{"formula": "Pb₂RbBr₅", "sg": "No. 140", "xc": "DD-r²SCANH with spin-orbit coupling", "DD-r²SCANH E_g(min. direct) − E_g(fundamental) [eV]": 0.13}
{"formula": "VNaSb₂", "sg": "No. 187", "xc": "PBEsol", "enthalpy of formation [eV per atom]": -0.23}
{"formula": "Lu4Pt3Si", "sg": "Pmn21", "xc": "r²SCAN", "enthalpy of formation [eV per atom]": -1.23}
{"formula": "Ir₂La₂Si₂I", "sg": "No. 139", "xc": "r²SCAN+rVV10", "density [g/cm3]": 8.38, "cohesive energy per atom [eV per atom]": 6.13, "D(E_F) [per eV per atom]": 0.225}
{"formula": "NbInF₆", "sg": "No. 132", "xc": "r²SCAN+rVV10", "volume [Å3/atom]": 17.4}
{"formula": "calcium monocarbide (CaC)", "sg": "No. 63", "xc": "r²SCAN", "density [g/cm3]": 2.66, "cohesive energy per atom [eV per atom]": 4.69, "D(E_F) [per eV per atom]": 0.276}
{"formula": "KMn2SbSe", "sg": "Cmcm", "xc": "r²SCAN+rVV10", "conduction-band density of states effective mass [mₑ]": 1.95, "electron effective mass in the lightest direction [mₑ]": 1.14, "heaviest principal electron mass [mₑ]": 1.59, "splitting between the lowest and next conduction bands at the conduction band minimum [eV]": 0.23, "hole DOS mass [mₑ]": 3.02, "m_h* along the lightest direction [mₑ]": 1.01}
{"formula": "lead pyrotantalate (Pb₂Ta₂O₇)", "sg": "No. 36", "xc": "HSE06", "calculated energy gap [eV]": 4.12}
{"formula": "SbIO₂F₄", "sg": "No. 2", "xc": "r²SCAN+D4", "calculated E_g^dir [eV]": 2.55}
{"formula": "AcSr₂N₂", "sg": "No. 164", "xc": "r²SCAN+rVV10", "volume [Å3/atom]": 26.2}
{"formula": "MgPdZn2", "sg": "Fm-3m", "xc": "r²SCAN", "bandwidth of hyperbolic dispersion [eV]": 0.00, "C* value in CIELAB colour space": 22, "lightness index L*": 75, "a* (CIE 1976 L*a*b*)": 22, "yellowness (b*)": 0.00, "plasma energy (minimum over polarisation directions) [eV]": 8.56}
{"formula": "SnHg₂Se₄", "sg": "No. 82", "xc": "r²SCAN+rVV10", "magnetic moment per atom [μ_B/atom]": 0.00}